compound, symmetry, system, functional, remark, result
an O dangling bond (backed by three Hf) with F in place of the O near the interface of amorphous HfO2 on monolayer WS2, -, 1.9 Å into the amorphous HfO2 from interface 1, HSE06+D3(BJ), one site in one model; not checked against measurements, passivation reaction energy (negative if exothermic) exchanging atoms with F2 molecules and O2 molecules (Fermi level at mid-gap of monolayer WS2) -1.84 eV
Si3N4 on polar-face GaN, -, Si atom (bonded to 3 N at 1.73 to 1.80 Å; 1.7 Å from the defect's centre; 4.5 Å into the amorphous Si3N4 from the interface at the Ga face (0001) of GaN) at an N vacancy (charge 0; spin moment 1 μB; 3.4 Å into the amorphous Si3N4 from the interface at the Ga face (0001) of GaN) in a stack, HSE06 ΔSCF, atoms' shifts narrowly missed their lab check; one small model of the interface; the mean of any spin-split line; the frozen core made Si's shifts 12% too large in test molecules, Si 2p CLS vs. mean BE inside defect-free a-Si3N4 -0.80 eV
m-HfO2, -, "O-site vacancy paired with a Nb-on-Hf substitution, charge -3, spin 1, on the O site with 3 Hf at a mean 2.08 Å, about C1 symmetry, nucleus: Nb with 4 O at 2.10 to 2.24 Å and 1 Hf at 2.78 Å, part of the defect and with the most spin", r2SCAN on HSE06 geometries, the ground state is unsure, spin-up minus spin-down electron count in the atom's Voronoi cell 1.428 electrons
amorphous InGaZnO_x (In/Ga/Zn molar ratio 3/2/1), -, "O atom (bonded to 2 In and 2 Ga; 2.61 Å from the defect) at an O vacancy holding one H (charge -1; as H on metal; the missing O was bonded to 2 In and 1 Ga; nearest metals Ga at 1.7 Å, In at 1.8 Å, In at 2.2 Å, Ga at 3.1 Å and Ga at 3.4 Å)", r2SCAN, "such values missed their lab check; a learned potential made the glass; it may ionize in a larger cell; metals trap two of the electrons, and in HSE06 such forms are almost never as stable as charge +1", ¹⁷O QCC (C_Q) -1.71 MHz; ηQ 0.87
4H-SiC, -, "Be-on-Si substitution paired with an Al-on-Si substitution, 4H polytype, charge 0, spin 1/2, on the hexagonal site of Si and the quasi-cubic site of Si, about Cs symmetry, nucleus: Si with 4 C at 1.87 to 1.90 Å, 1.87 Å from the atom with the most spin, mean of 2 alike, the lower in isotropic coupling's size of 2 such", DD-PBE0 on HSE06 geometries, the ground state is unsure; may be spin-contaminated, spin-up minus spin-down electron count in the atom's Voronoi cell 0.008 electrons
amorphous InGaZnO_x (In/Ga/Zn molar ratio 2/1/3), -, "In atom (bonded to 5 O; to 6 O without the defect; 2.49 Å from the defect) at an O vacancy with one H 3.7 Å away (charge +1; as H on metal; the missing O was bonded to 3 In and 2 Zn; the metals nearest to the vacant site are Zn at 2.2 Å, In at 2.2 Å, In at 2.3 Å, In at 2.5 Å and Zn at 2.5 Å)", r2SCAN, "such values missed their lab check, which had only other elements; a learned potential made the glass", quadrupole coupling constant C_Q of ¹¹⁵In -221 MHz; ηQ 0.55
cubic Y2O3, Ia-3, "Co-on-Y substitution, Y site, CN = 6 (O), d_avg = 2.28 Å, M = 3 μB (q = +1), 4 μB (q = 0), metastable at q = +1", HSE06, the same atoms are lower as another defect, ΔQ in the one-dimensional configuration coordinate diagram (+1/0) 2.83 amu^½ Å; largest atomic displacement between the +1 and 0 charge states 0.34 Å
amorphous In-Ga-Zn oxide (In:Ga:Zn = 1:1:2), -, "Zn atom (bonded to 4 O; 3.53 Å from the defect) at an O vacancy holding one H (charge -1; as H on metal; the missing O was bonded to 1 In, 1 Ga and 2 Zn; nearest metals In at 2.0 Å, Zn at 2.0 Å, Zn at 2.1 Å, Ga at 2.2 Å and Zn at 3.4 Å)", LAK on r2SCAN geometries, "such values missed their lab check; a learned potential made the glass; metals trap two of the electrons, and in HSE06 such forms are almost never as stable as charge +1; the sign means little, as η is near 1", zinc-67 quadrupolar coupling C_Q 12.3 MHz
hexagonal Si, P6_3/mmc, "(10-10) facet, hexagonal-diamond structure, 19.9 Å slab, relaxed in the 1×1 cell, cut between atomic planes 2.21 Å apart, for the Si atom 0.53 Å below the outermost atom", r2SCAN, -, outward relaxation relative to the bulk-terminated position -0.46 Å; lateral displacement relative to the bulk-terminated position 0.26 Å; net Bader charge -0.51 e; closest Si–Si separation 2.222 Å
AuAl2, Fm-3m, "Rh on Au's site, rich limits set by the pure elements or spontaneous vacancies, ignoring other compounds", RPBE on r2SCAN geometries, not checked against measurements, "solution energy of Rh under Au-rich conditions, relative to bulk Rh -1.03 eV; solution energy of Rh under Al-rich conditions, relative to bulk Rh -2.29 eV"
Al2SbAs, P-4m2, "Au on Al's site, an ordered alloy", HSE06, -, distance between Au and its nearest neighbor As in the 0 charge state 2.53 Å; displacement of Au from the lattice site in charge state 0 0.17 Å; distance between Au and its nearest neighbor As in the -1 charge state 2.53 Å; displacement of Au from the lattice site in charge state -1 0.15 Å; distance between Au and its nearest neighbor As in the -2 charge state 2.52 Å; displacement of Au from the lattice site in charge state -2 0.16 Å
clean Rh(111) surface, -, "band of the symmetric Rh-Si stretch of SiH bonded to three Rh (one mode per cell) at the reacting site after the step SiH2Cl* → SiH2* + Cl* (earlier: SiH2Cl2 dissociates at its bond to Cl), cell area 1.0 nm²", r2SCAN+rVV10, not checked against measurements; the product may have lower forms, IIR per cell (E ⊥ surface) 2.4 km/mol
amorphous In-Ga-Zn oxide (In:Ga:Zn = 10:1:1), -, "O atom (bonded to 3 In and 1 Zn; 2.85 Å from the defect) at an O vacancy (charge +2; the missing O was bonded to 3 In and 1 Zn; nearest metals In at 2.0 Å, Zn at 2.2 Å, In at 2.2 Å, In at 2.9 Å and Zn at 3.1 Å)", HSE06 on r2SCAN geometries, such values missed their lab check; a learned potential made the glass; includes a lasting rearrangement of the glass, ¹⁷O QCC (C_Q) 3.24 MHz
GaAlAs2 (P-4m2) with Cd on 3.12% of the Al sites (3.4×10²⁰ cm⁻³), -, "ordered alloy, periodic array of neutral dopants, at the undoped r2SCAN lattice, no spin-orbit coupling", TASK on r2SCAN geometries, not checked against measurements, "doped-to-undoped band velocity ratio at the Fermi surface, corrected for supercell band folding 0.87; spectral weight of the band crossing EF after unfolding 73 %; Cd-projected weight of the band at EF 4.7 %; percentage contribution of the replaced atom to the undoped band at the Fermi level 0.2 %"
AlN(10-10) surface with one OH on every surface Al atom and one H on every surface N atom, -, "etch step *Al + *NH + HF(g) + H2O(g) → *Al-F + *NH-H + H2O(g) (HF splitting its H-F bond over Al and NH, with H2O as the proton's relay), 0.93 nm² surface cell", r2SCAN+rVV10, "the surface is metastable, as it has a lower form", E_HOMO − E_vac of the slab before reaction -6.95 eV; E_LUMO − E_vac of the slab before reaction -1.85 eV
Ir(111) surface with a 1/4 ML (2×2) oxygen overlayer in fcc hollow sites, -, "surface O atom (bonded to Ir, and to C of the adsorbate; 0.8 Å above the adsorbate-free surface's top heavy atom) beside intact adsorbed C2H2, θ = 0.98 nm⁻²", RPBE ΔSCF on r2SCAN+rVV10 geometries, a bond of the surface opens, "binding energy of the O 1s photoemission line (zero at the Fermi level, calibrated using one measured line) 531.03 eV"
amorphous InGaZnO_x (In/Ga/Zn molar ratio 3/1/1), -, "O atom (bonded to 2 In, 1 Ga and 1 Zn; 2.55 Å from the defect) at an O vacancy with one H 2.9 Å away (charge -1; as H on metal; the missing O was bonded to 2 In, 1 Ga and 1 Zn; the metals nearest to the vacant site are Ga at 1.4 Å, In at 2.0 Å, In at 2.2 Å, Zn at 2.4 Å and Ga at 3.2 Å)", r2SCAN, "not checked against measurements; a learned potential made the glass; the structure isn't a minimum in HSE06; it may ionize in a larger cell; metals trap two of the electrons, and in HSE06 such forms are almost never as stable as charge +1; without the cell's charged background, about 0.2 eV higher per unit of positive charge; with the core hole its sign may differ", initial-state ΔBE(O 1s) vs. the O mean in the defect-free film 0.30 eV; initial-state O 1s core-level binding energy shift relative to the same atom in the defect-free structure 0.01 eV
Ge-I, -, "substitutional Cr impurity, at the measured lattice, charge -1, spin 3/2, about C3v symmetry, nucleus: Ge with 4 Ge at 2.43 to 2.46 Å, 3.96 Å from the atom with the most spin, mean of 3 alike", HSE06, "may be spin-contaminated; sensitive to the k-mesh; rough, as it's sensitive to the k-mesh; the isotropic part lacks core polarization", isotropic ⁷³Ge hyperfine constant -2.66 MHz; ⁷³Ge anisotropic hf coupling A_aniso (A∥ = A_iso + 2A_aniso) 0.15 MHz
C on S's site in free-standing monolayer WS2 (2H) under 2% biaxial compression, -, -, HSE06, such values missed their lab check, (0/1-) thermodynamic transition level above the valence band edge 1.30 eV; (0/1-) thermodynamic transition level below the conduction band edge 1.25 eV; vacuum-referenced (0/-1) charge transition level -4.73 eV; (1-/2-) thermodynamic transition level above the valence band edge 2.90 eV; (1-/2-) thermodynamic transition level below the conduction band edge -0.35 eV; vacuum-referenced (-1/-2) charge transition level -3.14 eV
clean (10-10) surface of InN, -, "reaction GeH4(g) → GeH3* + H* (dissociative adsorption; GeH3 goes to the N atom and H to the In atom) at two top atoms that face each other across a trough (bare In and bare N), 1.61 nm² surface cell", r2SCAN+rVV10, not checked against measurements, "reactant adsorption energy (negative if bound) -0.46 eV; energy of reaction, from isolated reactants to product -1.52 eV"
"hydroxylated wurtzite ZnO(0001), with 5.6 bridging OH per nm²", -, "ordered monolayer of the silanetriol C10H7F17O3Si (O-H* + R-Si(OH)3 → O-Si(OH)2R* + H2O, R = 1H,1H,2H,2H-perfluorodecyl), surface density 2.22 molecules per nm², 2 in each cell", BEEF-vdW on rev-vdW-DF2 geometries, "not checked against measurements; the polar slab has an unscreened field; the silanes aren't cross-linked; protons moved, so the layer isn't quite the equation's product; includes a rearrangement of the surface", "ΔE_rxn per molecule (vs uncoated surface + gas, negative if favourable) -1.87 eV"
monolayer boron phosphide on a polar monolayer of α-In2Se3-type Ga2Se3, -, "2×2 on √3×√3 cells, rotated by 30°, the polar layer strained to fit, the polar layer's dipole towards boron phosphide, which lies on its fourfold side", optB86b-vdW, not checked against measurements, electrostatic potential step ΔV (upper minus lower vacuum) 1.246 V
SiH3 on Si-terminated tetragonal WSi2(112) with 14.5 preadsorbed O atoms per nm², -, surface cell area 1.24 nm², rev-vdW-DF2, the surface itself rearranges; the layer has a lower arrangement that the search missed; may include a further rebuilding of the surface, shortest bond from adsorbate Si to surface Si 2.37 Å; longest Si-H bond length in the adsorbate 1.50 Å
zinc-blende GaP, F-43m, "O on P's site next to S on P's site, charge +1, spin 1/2, about Cs symmetry, nucleus: O with 3 Ga at 2.00 to 2.01 Å, part of the defect, 2.84 Å from the atom with the most spin", HSE06, this charge is never the stable one, ¹⁷O isotropic hyperfine coupling constant -135 MHz; anisotropic ¹⁷O hyperfine coupling constant b (A∥ = a + 2b) -9.30 MHz; ¹⁷O CQ 6.50 MHz; quadrupolar asymmetry parameter ηQ 0.01; spin-up minus spin-down electron count in the atom's Voronoi cell 0.099 electrons; s-projected spin magnetization within the atom's PAW sphere 0.015 electrons
"thermal ALD of CuAl2 on Al/Cu-terminated θ-CuAl2(101) from Cu(dmap)2, then Al(CH3)2Cl, then H2", -, "doses: 10 Pa for 2 s then 100 Pa for 10 s then 100 Pa for 10 s, with 5 s purges, dmap: 1-dimethylamino-2-propoxide", a mean-field microkinetic model on r2SCAN+rVV10//rev-vdW-DF2 (worse than guessing on published processes), "this model missed its lab check; the precursor already loosens a ligand as it lands; the model has no sink for the precursor's carbon, so any that stays limits growth; saturation is unsure, as dense layers rebuild the surface; growth, off the film's composition, with solid Al2O3 favoured; the co-reactant alone keeps depositing its own metal", net Al growth per cycle at 300 °C 3.5 atoms/nm²; net Cu growth per cycle at 300 °C 0.26 atoms/nm²
"thermal ALD of Ni2Al3 on Al-terminated Ni2Al3(10-11) from Ni(acac)2, then Al(CH3)3", -, "doses: 10 Pa for 2 s then 100 Pa for 10 s, with 5 s purges, acac: acetylacetonate", a mean-field microkinetic model on r2SCAN+rVV10//rev-vdW-DF2 (worse than guessing on published processes), "this model missed its lab check; the precursor already loosens a ligand as it lands; the model has no sink for the precursor's carbon, so any that stays limits growth; no growth of Ni2Al3, with solid Al2O3 favoured; that may be false, as this functional puts deposition too far uphill", net Al growth per cycle at 100 °C 0.00 atoms/nm²; net Ni growth per cycle at 100 °C 0.00 atoms/nm²
"t-Hf0.5Zr0.5O2 (101) slab in vacuum (P42/nmc, 3 cation layers)", -, "indexed with a = 3.6 Å, b = 3.6 Å, c = 5.2 Å, alternating Hf/Zr layers, coverage of 4 H2O per 45 Å² surface cell on each side", HSE06 on r2SCAN+rVV10 geometries, the same calculation in r2SCAN+rVV10 missed its lab check; the bare film is only metastable; it may have no barrier to the lower form; only metastable, ΔE_ads per H2O vs. the bare slab (exothermic if negative) -0.958 eV
"Se-for-N substitution at a threefold N bonded to three Ga, close to the interface between SiO2 and the polar faces of Al0.25Ga0.75N", -, "depth 1.1 Å in the Al0.25Ga0.75N, N-polar (000-1) face against SiO2, interface 2", TASK, one site in one model; the defect moves or rebonds away from this site; the same calculation in HSE06 missed its lab check, energy of the +2/0 transition level relative to the valence-band edge of Al0.25Ga0.75N 0.65 eV
bare β-Ga2O3 (010) surface, -, "C atom (in C4H10Al; bonded to 2 H, C and Al, and to Ga of the surface) of reacted AlEt3 (split into C4H10Al (on Ga and O) and C2H5 (on Ga)), θ = 0.73 nm⁻²", r2SCAN ΔSCF on r2SCAN+rVV10 geometries, "its lab check passed, but had no case like this; the surface is metastable, as it has a lower form; other products may be lower", "C 1s binding energy (referenced to the vacuum level of the adsorbate-free surface, calibrated to one measured line) 290.60 eV"
reaction Al(CH3CH(CH2)CH3)3* → Al(CH3CH(CH2)CH3)2* + CH3CH(CH2)CH3* on Al/Sc-terminated Al3Sc(111) precovered with 2.5 (Cp) per nm², -, surface cell area 2.03 nm², RPBE//rev-vdW-DF2, the surface itself rearranges; any barrier to entering the layer is left out, apparent activation energy relative to the gas-phase reactant 2.33 eV
"aqueous reaction Si(CH3)(OH)2-CH3 + H2O (Si–C cleavage, low-k organosilicate cluster model)", -, "3 explicit H2O added, in neat water, dissociative", ωB97M-V/C-PCM//B3LYP-D4, this method missed its lab check, activation free energy at 25 °C (largest rise from the reactants or any earlier minimum) 208.7 kJ mol⁻¹; log10 of the per-bond transition state theory rate in s⁻¹ at 25 °C in pure H2O -23.8
gas-phase dissociative electron attachment e⁻ + MoEtCl4 → MoEtCl3⁻ + Cl, -, -, CCSD(T)//ωB97X-D3(BJ), not checked against measurements; a large triples correction, thermochemical reaction threshold ΔE(0 K) -0.14 eV